According to r²SCAN, Ta3WRu2 in Imma, No. 74 has a n(Ta 5d) per atom summed over filled states of 3.8, a centroid of the occupied Ta 5d PDOS (EF = 0) of -3.46 eV, a n(W 5d) per atom summed over filled states of 5.1, a centroid of the occupied W 5d PDOS (EF = 0) of -2.89 eV, a n(Ru 4d) per atom summed over filled states of 7.3 and a centroid of the occupied Ru 4d PDOS (EF = 0) of -3.65 eV. According to r²SCAN, Ca2Mg3Ni2 in C2/m, No. 12 has a n(Ni 3d) per atom summed over filled states of 9.2 and a centroid of the occupied Ni 3d PDOS (EF = 0) of -1.34 eV. According to r²SCAN, V9GaGeSi in Pmm2, No. 25 has a n(Ge 4s) per atom summed over filled states of 1.3, a centroid of the occupied Ge 4s PDOS (EF = 0) of -9.64 eV, a n(Ge 4p) per atom summed over filled states of 3.3, a centroid of the occupied Ge 4p PDOS (EF = 0) of -3.64 eV, a n(Si 3p) per atom summed over filled states of 3.2 and a centroid of the occupied Si 3p PDOS (EF = 0) of -3.56 eV. At the r2SCAN+U level, RbNiCr2O8 in P-3 shows a n(Rb 4p) per atom summed over filled states of 6.0, an occupied Rb 4p band center relative to the valence band maximum of -8.14 eV, a n(Ni 3d) per atom summed over filled states of 8.0, an occupied Ni 3d band center relative to the valence band maximum of -3.41 eV, a n(Cr 3d) per atom summed over filled states of 3.9 and an occupied Cr 3d band center relative to the valence band maximum of -3.77 eV. According to r²SCAN, TlAc2PuO8 in P2/m, No. 10 has a n(O 2p) per atom summed over filled states of 4.6 and an occupied O 2p band center relative to the valence band maximum of -2.06 eV. According to r²SCAN, Y3Cu2Sn4 in C2/m, No. 12 has a n(Sn 5p) per atom summed over filled states of 3.1 and a centroid of the occupied Sn 5p PDOS (EF = 0) of -2.86 eV. According to r²SCAN, AgRhIrO6 in P-31c has a n(Ag 4d) per atom summed over filled states of 9.5, a centroid of the occupied Ag 4d PDOS (EF = 0) of -2.89 eV, a n(Rh 4d) per atom summed over filled states of 6.9, a centroid of the occupied Rh 4d PDOS (EF = 0) of -3.63 eV, a n(Ir 5d) per atom summed over filled states of 6.2 and a centroid of the occupied Ir 5d PDOS (EF = 0) of -4.88 eV. According to r²SCAN, Zr3NiAl3Si2 in P-62m has a n(Zr 4d) per atom summed over filled states of 3.2, a centroid of the occupied Zr 4d PDOS (EF = 0) of -2.43 eV, a n(Ni 3d) per atom summed over filled states of 8.9, a centroid of the occupied Ni 3d PDOS (EF = 0) of -2.47 eV, a n(Al 3p) per atom summed over filled states of 2.3 and a centroid of the occupied Al 3p PDOS (EF = 0) of -3.83 eV. At the r²SCAN level, BaPt2Zn9 in I41/amd shows a n(Ba 5p) per atom summed over filled states of 6.0, a centroid of the occupied Ba 5p PDOS (EF = 0) of -13.47 eV, a n(Pt 5d) per atom summed over filled states of 9.4, a centroid of the occupied Pt 5d PDOS (EF = 0) of -3.49 eV, a n(Zn 3d) per atom summed over filled states of 10 and a centroid of the occupied Zn 3d PDOS (EF = 0) of -7.47 eV. According to r²SCAN, Hf2ZrC2 in R-3m has a n(Hf 5d) per atom summed over filled states of 2.8, a centroid of the occupied Hf 5d PDOS (EF = 0) of -2.38 eV, a n(Zr 4d) per atom summed over filled states of 2.8, a n(C 2p) per atom summed over filled states of 3.3 and a centroid of the occupied C 2p PDOS (EF = 0) of -3.13 eV. At the r²SCAN level, PdPt5 in Cmmm, No. 65 shows a n(Pd 4d) per atom summed over filled states of 9.2, a centroid of the occupied Pd 4d PDOS (EF = 0) of -2.77 eV, a n(Pt 5d) per atom summed over filled states of 8.9 and a centroid of the occupied Pt 5d PDOS (EF = 0) of -3.34 eV. According to r²SCAN, Pd3Sn2S2 in I213, No. 199 has a n(Pd 4d) per atom summed over filled states of 9.1, a centroid of the occupied Pd 4d PDOS (EF = 0) of -3.47 eV, a n(Sn 5s) per atom summed over filled states of 1.7, a centroid of the occupied Sn 5s PDOS (EF = 0) of -6.91 eV, a n(Sn 5p) per atom summed over filled states of 2.1 and a centroid of the occupied Sn 5p PDOS (EF = 0) of -3.43 eV. According to r²SCAN, TaVCo in Amm2, No. 38 has a n(Ta 5d) per atom summed over filled states of 4.1, a centroid of the occupied Ta 5d PDOS (EF = 0) of -2.33 eV, a n(V 3d) per atom summed over filled states of 4.0, a centroid of the occupied V 3d PDOS (EF = 0) of -1.98 eV, a n(Co 3d) per atom summed over filled states of 7.8 and a centroid of the occupied Co 3d PDOS (EF = 0) of -2.43 eV. According to r²SCAN, La2Ag3InAl4 in P-4m2, No. 115 has a n(La 5d) per atom summed over filled states of 2.2, a centroid of the occupied La 5d PDOS (EF = 0) of -1.91 eV, a n(La 4f) per atom summed over filled states of 0.1, a centroid of the occupied La 4f PDOS (EF = 0) of -1.54 eV, a n(Ag 4d) per atom summed over filled states of 9.7 and a centroid of the occupied Ag 4d PDOS (EF = 0) of -5.52 eV. According to r²SCAN, BaAg2As2 in I4/mmm, No. 139 has a n(Ba 5p) per atom summed over filled states of 6.0, a centroid of the occupied Ba 5p PDOS (EF = 0) of -14.05 eV, a n(Ag 4d) per atom summed over filled states of 9.8, a centroid of the occupied Ag 4d PDOS (EF = 0) of -5.13 eV, a n(As 4s) per atom summed over filled states of 1.8 and a centroid of the occupied As 4s PDOS (EF = 0) of -11.26 eV. At the r²SCAN level, Y2Pt3AuGe4 in P-4m2, No. 115 shows a n(Y 4d) per atom summed over filled states of 2.1, a centroid of the occupied Y 4d PDOS (EF = 0) of -2.68 eV, a n(Pt 5d) per atom summed over filled states of 9.0, a centroid of the occupied Pt 5d PDOS (EF = 0) of -4.15 eV, a n(Au 5d) per atom summed over filled states of 9.6 and a centroid of the occupied Au 5d PDOS (EF = 0) of -5.45 eV.